Rb2LiYbF6 (Fm-3m); r2SCAN shifted to the HSE06 gap; threshold energy for direct absorption of 10 per micrometer 13.18 eV; 589 nm absorption coefficient due to k-conserving transitions 0.00 per μm; η<sub>max</sub> of an ideal 0.5 μm thick solar cell (direct transitions only) 0.0 %
dicesium sodium ferricyanide (P2<sub>1</sub>/c, No. 14); r2SCAN; average Bader charge of Cs 0.91 e; average Bader charge of Na 0.90 e; average Bader charge of Fe 1.22 e; average Bader charge of C 0.80 e; average Bader charge of N -1.46 e
CaMg2Au4Ga (R-3m); r2SCAN; EFG V<sub>zz</sub> (Ca) -0.30 ×10²¹ V/m²; quadrupole asymmetry parameter for calcium 0.00; magnitude of the Ca quadrupole coupling constant 0.293 MHz; Ca NQR frequency ν<sub>NQR</sub> (highest line) 0.063 MHz; EFG V<sub>zz</sub> (Mg) 1.48 ×10²¹ V/m²; quadrupole asymmetry parameter for magnesium 0.00
BaBi<sub>2</sub>O<sub>4</sub> (barium bismuth oxide) (R-3m, No. 166); r2SCAN+rVV10; O 2p orbital occupancy per atom 5.1; VBM-referenced center of mass of the occupied O 2p partial DOS -2.07 eV
SrGd2F8 (C2/m); r2SCAN; magnitude of the Gd quadrupole coupling constant 343 MHz; Gd NQR frequency ν<sub>NQR</sub> (highest line) 172 MHz
Y-Au-Zn-Al compound YAu<sub>4</sub>Zn<sub>2</sub>Al (R-3m, No. 166); r2SCAN; intensity reflection coefficient at 450 nm 64 %; intensity reflection coefficient at 550 nm 64 %; intensity reflection coefficient at 633 nm 68 %; intensity reflection coefficient at 650 nm 71 %
Rh-Ir-Pt compound Rh<sub>7</sub>Ir<sub>4</sub>Pt (P-1, No. 2); r2SCAN; average Bader charge of Rh 0.09 e; average Bader charge of Ir -0.09 e; average Bader charge of Pt -0.29 e
Ni2CoV2O8 (Cmce); r2SCAN+U; cell volume per atom 10.8 Å³ per atom
Y-Sc-In compound Y<sub>5</sub>ScIn<sub>6</sub> (Immm, No. 71); r2SCAN; CIELAB lightness L* 82; CIE 1976 a* coordinate 0.00; CIE b* -1; colour coordinate C* (CIELAB) 1
NiSnF<sub>6</sub> (nickel tin fluoride) (R-3, No. 148); r2SCAN+U; elastic modulus c<sub>11</sub> 60.6 GPa; elastic modulus c<sub>12</sub> -9.0 GPa; elastic modulus c<sub>13</sub> 28.8 GPa; elastic modulus c<sub>33</sub> 94.8 GPa; elastic modulus c<sub>44</sub> 50.3 GPa; elastic modulus c<sub>14</sub> -22.5 GPa
LiAcTeO<sub>5</sub> (C2/c, No. 15); r2SCAN; average Bader charge of Li 0.90 e; average Bader charge of Ac 2.37 e; average Bader charge of Te 3.46 e; average Bader charge of O -1.35 e
SrAg<sub>2</sub>GeF<sub>8</sub> (P2/m, No. 10); r2SCAN; r2SCAN E<sub>g</sub> w/o SOC 2.19 eV
La2ScRhPd2Sn3 (Amm2); r2SCAN; average QTAIM atomic volume of La 21.7 Å3; average QTAIM atomic volume of Sc 12.6 Å3; average QTAIM atomic volume of Rh 21.5 Å3; average QTAIM atomic volume of Pd 25.4 Å3; average QTAIM atomic volume of Sn 24.5 Å3
Ca<sub>2</sub>FeWO<sub>6</sub> (calcium iron tungsten oxide) (P1, No. 1); r2SCAN+U shifted to the HSE06 gap; refractive index in the long-wavelength limit 2.20; ε<sub>∞</sub> 4.85; real part of the complex refractive index at 589 nm 2.39; long-wavelength birefringence 0.073; optical birefringence at 589 nm 0.199; threshold energy for direct absorption of 1 per micrometer 2.32 eV
CaYMgGa (F-43m); r2SCAN; CIELAB lightness L* 80; CIE 1976 a* coordinate 1; CIE b* -2; colour coordinate C* (CIELAB) 3
Ag<sub>2</sub>PdSnF<sub>8</sub> (silver palladium tin fluoride) (P-1, No. 2); r2SCAN; splitting of the top two valence bands 0.30 eV